Computed values

CsKLi2O2 (Cm) (on the lattice of CsKIn2O2) was studied in r²SCAN, where its lowest ω$_{opt}$(Γ) (< 0 if imaginary) equals 51.28 cm^-1.